DFT-r2SCAN gives V_Ag⁰ in AgAu₃ (P6₃/mmc) (24 atoms/cell) a mean outward shift of the defect site's first shell of neighbours of -0.044 Å and a largest shift of a host atom of 0.052 Å.

r2SCAN+D3(BJ) gives V_Se⁰ (3-fold site) in Sb₁₀Se₃ (R3̄m) (52 atoms/cell) a mean outward shift of the defect site's first shell of neighbours of -0.171 Å and a largest shift of a host atom of 0.179 Å.

DFT-r2SCAN gives V_Ba⁰ (7-fold site) in BiBa₄I₅ (Immm) (30 atoms/cell) a mean outward shift of the defect site's first shell of neighbours of 0.244 Å and a largest shift of a host atom of 0.530 Å.

DFT-r2SCAN predicts that Mo_Ni⁰ (site 1 of 2) in D022 Ni₃Mo (36 atoms/cell) has a mean outward shift of the defect site's first shell of neighbours of 0.039 Å and a largest shift of a host atom of 0.065 Å.

DFT-r2SCAN gives a neutral Au vacancy in BaAuCu (P-6m2) (24-atom cell) a mean outward shift of the defect site's first shell of neighbours of 0.151 Å and a largest shift of a host atom of 0.151 Å.

DFT-r2SCAN gives Ag_Au⁰ (next to 4 Ag and 8 Au) in AgAu₂ (I4₁/amd) (24 atoms/cell) a mean outward shift of the defect site's first shell of neighbours of -0.002 Å and a largest shift of a host atom of 0.012 Å.

DFT-PBEsol gives V_Zn⁰ (12-fold site) in Zn₆Ag₅Au (P1̄) (24 atoms/cell) (remark: doubtful: a label or description may not fit the structure that was computed) a mean outward shift of the defect site's first shell of neighbours of -0.047 Å.

DFT-r2SCAN predicts that V_Sb⁰ (site 1 of 3) in CuRh₃Ca₂Sb₄ (P4̄m2) (30 atoms/cell) has a mean outward shift of the defect site's first shell of neighbours of 0.000 Å and a largest shift of a host atom of 0.172 Å.

r2SCAN+D3(BJ) gives a neutral H vacancy in Cu2PtC6N8H6 (P-3m1) (69-atom cell) a mean outward shift of the defect site's first shell of neighbours of -0.050 Å and a largest shift of a host atom of 0.921 Å.

DFT-r2SCAN predicts that V_Li⁰ in Sr₃Li₄Si₂N₆ (C2/m) (45 atoms/cell) has a mean outward shift of the defect site's first shell of neighbours of -0.004 Å and a largest shift of a host atom of 0.682 Å.

DFT-r2SCAN predicts that a neutral N vacancy (next to 3 Mo and 3 Nb) in Nb3MoN4 (P-6m2) (32-atom cell) has a mean outward shift of the defect site's first shell of neighbours of -0.031 Å and a largest shift of a host atom of 0.087 Å.

DFT-r2SCAN gives V_Mn⁰ in RhMn₃Nb₂ (P6₃/mmc) (36 atoms/cell) (remark: doubtful: the result may have an error that comes from the set-up or the analysis) a mean outward shift of the defect site's first shell of neighbours of -0.091 Å.

DFT-r2SCAN gives Mg_Hf⁰ in magnesium hafnate (R3̄) (70 atoms/cell) a mean outward shift of the defect site's first shell of neighbours of 0.009 Å and a largest shift of a host atom of 0.098 Å.

DFT-HSE06 predicts that V_Al⁰ (site 1 of 4) in Al₄GaB₃N₈ (Cm) (32 atoms/cell) (remark: doubtful: the cell, or its vacuum, may be too small for this result) has a mean outward shift of the defect site's first shell of neighbours of 0.357 Å and a largest shift of a host atom of 0.705 Å.

DFT-r2SCAN gives a neutral Sn-on-I antisite (4-fold site) in HgTl2SnI4 (C2/m) (24-atom cell) a mean outward shift of the defect site's first shell of neighbours of 0.218 Å and a largest shift of a host atom of 1.507 Å.

DFT-r2SCAN predicts that Te_Cd⁰ (next to 4 S) in ZnCd₃S₂Te₂ (Pmm2) (32 atoms/cell) has a mean outward shift of the defect site's first shell of neighbours of 0.200 Å and a largest shift of a host atom of 0.339 Å.